Calculations on the (110) surface of Sc6As2S (C2/m) (3.5 Å film) with DFT-r2SCAN yield a work function of 2.94 eV.
With r2SCAN+rVV10, we obtain for a (010)-oriented surface of CaHOF (Pmn2₁) (film thickness 11.1 Å) an electron affinity of 1.37 eV.
With DFT-HSE06, we obtain for the neutral silicon vacancy (VSi) (site 3 of 4) in SnSi₇Ge₈ (Amm2) (48-atom supercell) a calculated widest gap near the Fermi level of 0.433 eV and a calculated gap between filled and empty levels of 0.000 eV.
With DFT-PBEsol, we obtain for a (110)-oriented surface of CdPb₂SeTe₂ (C2/m) (film thickness 12.5 Å) a calculated smallest direct gap of 0.889 eV.
With DFT (LDA), we obtain for a substitutional phosphorus impurity at the selenium site (PSe) in 2H-niobium(IV) selenide (on 1 of 16 sublattice sites) (remark: doubtful: it includes the strain energy of another functional's geometry) a substitution energy of 1.17 eV.
With r2SCAN+rVV10, we obtain for Ni₂CaO₅ (Cmcm) (remark: not the ground state) a density of states within about 0.4 eV of the Fermi level of 0.277 states/eV per atom, a spin polarisation near the Fermi level of -2.96 % and a largest spin moment on one atom of 1.105 μB.
With DFT-r2SCAN, we obtain for V₂Ti₂SiC₂ (C2/m) a volume of 13.3 Å³/atom.
With DFT-r2SCAN, we obtain for the (10-11) surface of Sc4HfN4 (R-3m) (8.2 Å film) a density of states within about 0.2 eV of the Fermi level of 0.390 states/eV per atom.